First-principles data

[PBEsol] hydroxylated MgO(111), with 13.1 bridging OH per nm², band of the Hf-O stretch of O bonded to Hf and three Mg (mixed with the Mg-O stretch of O bonded to Hf and three Mg; skeletal bend at Mg bonded to six O; one mode per cell) at the reacting site after the step O-H* + HfCl4 → O-HfCl3* + HCl, 0.9 nm² cell (remark: not checked against measurements; the product may have lower forms; rough, from few k-points): in-plane infrared intensity Ix + Iy per cell = 450 km/mol
[r2SCAN] cubic Si (elemental silicon) (space group Fd-3m, #227), substitutional Ge on the Si site at a perfect 60° dislocation, Burgers vector 1/2⟨110⟩, line along ⟨110⟩, glide plane (111), core structure: glide set, with a 5/7 ring and its core atoms paired along the line, one defect per 15.4 Å of line (remark: this method missed its lab check; the clean dislocation would itself be charged): defect–dislocation binding energy for q = 0, positive for attraction = 0.16 eV
[LAK on r2SCAN geometries] amorphous InGaZnO4, H atom (neighbours Zn at 1.69 Å (which has 4 O), In at 1.83 Å (5 O); nearest O at 2.58 and 2.60 Å) at an O vacancy holding one H (charge -1; as H on metal; the missing O was bonded to 3 In and 1 Zn; nearest metals In at 2.1 Å, In at 2.1 Å, In at 2.4 Å, Zn at 2.4 Å and Zn at 3.0 Å) (remark: such values missed their lab check, which had only other elements; a learned potential made the glass; it may ionize in a larger cell; metals trap two of the electrons, and in HSE06 such forms are almost never as stable as charge +1): C_Q(²H) = 0.049 MHz, electric field gradient asymmetry parameter = 0.74
[harmonic transition-state theory on RPBE//rev-vdW-DF2] bond-breaking step Ir(CH2CHCH2)(CO)3* → Ir(CH2CCH2)(CO)3* + H* on oxygen-precovered iridium (111), 7.4 O nm⁻², periodic surface cell of 1.61 square nanometres (remark: a ligand is bound by another atom than usual; an adsorbed state may be short-lived; the barrier may be far too high, as the path may not begin at the reactant's lowest pose; may be too fast, as any rise to the separated fragments isn't counted): log10 of the forward rate coefficient in s⁻¹ at 200 °C = 4.1, log10 of the forward rate coefficient in s⁻¹ at 300 °C = 5.8, log10 of the forward rate coefficient in s⁻¹ at 400 °C = 6.9
[B3LYP-D4/C-PCM with no outer waters] aqueous [Ca(C10H12N2O8)(H2O)2]²⁻ ion, dodecahedral, singlet, ligand bound by 2 amine N and 4 carboxyl O; ligand, in any protonation state: ethylenediaminetetraacetate: d_min(Ca–O_carboxyl) = 2.358 Å, largest distance from Ca to a coordinated carboxyl O atom = 2.396 Å, bond distance between the calcium centre and the ligand's amine N atom = 2.626 Å, shortest Ca–O(water) distance = 2.505 Å, Ca–H2O bond length (max) = 2.565 Å
[r2SCAN+rVV10] Li/B co-substituted ZnO in the layered hexagonal phase, kept flat, with cation-site fractions of 4.17% and 4.17%, respectively, σ = 0, single SQS configuration, Zn44Li2B2O48: ECN of Zn = 4.1, average length of bonds to Zn = 1.998 Å, ECN of Li = 3.5, average length of bonds to Li = 1.937 Å, ECN of B = 3.0, average length of bonds to B = 1.418 Å
[BEEF-vdW on rev-vdW-DF2 geometries] clean RuAl(110) surface, ordered monolayer of the carboxylic acid C12H25NO2 (R-COOH → RCOO* + ½ H2, R = 11-aminoundecyl), grafting density 5.32 molecules/nm², 2 per simulation cell (remark: this kind of calculation missed its lab check; r2SCAN+rVV10's magnetism here may be an artefact; such changes were mostly too negative): WF shift vs. uncoated substrate = -1.78 eV
[HSE06 on r2SCAN geometries] cubic ZnS (zinc(II) sulfide) (space group F-43m, #216), Cu_Zn substitutional defect at a 30° Shockley partial with Zn core, Burgers vector 1/6⟨112⟩, line along ⟨110⟩, glide plane (111), core structure: glide set, unreconstructed, one defect per 15.2 Å of line (remark: not checked against measurements): thermodynamically stable defect charge state at the core, midgap Fermi level = -1 e, most stable charge state in the bulk with the Fermi level at mid-gap = -1 e, 0/-1 charge-state transition energy in the bulk crystal, away from the dislocation, referenced to the bulk valence band edge = 1.05 eV